Computed values

reaction HI* → H* + I* on Al-terminated θ-CuAl2(001) precovered with 13.7 O per nm², simulation cell of 1.46 nm² in the surface plane
functional: r²SCAN+rVV10//rev-vdW-DF2
remark: not checked against measurements; the surface itself rearranges; the layer rearranges into a lower form than its reference; an adsorbed state may be short-lived; the layer has a lower arrangement that the search missed; may include a further rebuilding of the surface
reaction energy (each species adsorbed separately): -2.58 eV

step in which adsorbed Ta(CH3)3Cl2 and adsorbed SiI3 react to give adsorbed Ta(CH3)3Cl and adsorbed SiClI3 on Si-terminated TaSi2(10-12)
functional: RPBE//rev-vdW-DF2
remark: this method puts whole depositions too far uphill
reaction energy (each species adsorbed separately): 0.48 eV

dissociation of adsorbed BHOH into adsorbed BOH and H on Mo(111)
functional: r²SCAN+rVV10//rev-vdW-DF2
remark: not checked against measurements
reaction energy (each species adsorbed separately): -0.07 eV

NbCl5* + H* → NbCl4* + HCl* on Si-terminated NbSi2(10-12)
functional: r²SCAN+rVV10//rev-vdW-DF2
remark: this method puts whole depositions too far uphill
reaction energy (each species adsorbed separately): 1.12 eV

wurtzite CoO(0001) with 5.7 bridging OH per nm² (a model of cobalt's native oxide), reaction [C4H9S]* + MoCl5 → Cl* + [C4H9S]MoCl4 at a full inhibitor layer of butanethiol (bound by BuSH + OH* → C4H9S* + H2O; 5.7 per nm²), less one molecule per cell,, 1.40 nm² cell
functional: optB88-vdW//r²SCAN+rVV10
remark: not checked against measurements; other bonds change too; this method nearly closes the oxide's gap
reaction energy (from the separated reactants to the separated products): 0.19 eV

the reaction Ti(cyclo[CCHCHCHCHCH])(C6H6)* → Ti(C6H6)* + cyclo[CCHCHCHCHCH]* on N/Ti-terminated TiN(100)
functional: optB88-vdW//rev-vdW-DF2
remark: this method puts whole depositions too far uphill
reaction energy (each species adsorbed separately): 1.27 eV

m-HfO2(-111) fluorinated to 18.3 F per nm², ligand transfer F* + HCOOH → HCOO* + HF, which hands HCOO to a top Hf atom (originally bonded to 5 F and 3 O), lateral cell area of 1.31 nm²
functional: ωB97M-V//r²SCAN+rVV10
remark: not checked against measurements; the product has a lower form; the starting site has a lower form; the surface is metastable, as it has a lower form
reaction energy (from the separated reactants to the separated products): 0.40 eV
desorption energy of the gaseous product: 0.45 eV

the reaction CHCNH2* → CCNH2* + H* on Ni/Si-terminated NiSi(111)
functional: r²SCAN+rVV10//rev-vdW-DF2
remark: not checked against measurements
reaction energy (each species adsorbed separately): 0.23 eV